{"compound": "initially unpassivated 4H-SiC(11-20) with 1.9 nm⁻² adsorbed F", "system": "1.07 nm² surface cell", "method": "HSE06//r2SCAN+rVV10", "remark": "r2SCAN+rVV10 missed its lab check on level shifts", "change in vacuum level on surface modification, aligned to the potential in the slab interior [eV]": 0.28}
{"compound": "α-quartz SiO2(10-10) with 7.6 vicinal silanols per nm², after replacing 7.6 OH per nm² by Cl", "system": "1.31 nm² surface cell", "method": "r2SCAN+rVV10", "change in vacuum level on surface modification, aligned to the potential in the slab interior [eV]": 0.29}
{"compound": "initially clean GaAs(110) after adsorption of 17.7 O atoms per nm²", "system": "1.35 nm² surface cell", "method": "RPBE//r2SCAN+rVV10", "remark": "a rebuilt layer, which a real surface needn't reach; r2SCAN+rVV10 missed its lab check on level shifts", "change in vacuum level on surface modification, aligned to the potential in the slab interior [eV]": 0.24}
{"compound": "rearranged NH₂/NH-terminated amorphous Si₃N₄ after adsorption of 5.2 HF/nm²", "system": "1.16 nm² surface cell", "method": "r2SCAN+rVV10", "remark": "a rebuilt layer, which a real surface needn't reach; one patch of a glass that a learned potential made; the starting surface has a lower form", "change in vacuum level on surface modification, aligned to the potential in the slab interior [eV]": 0.41}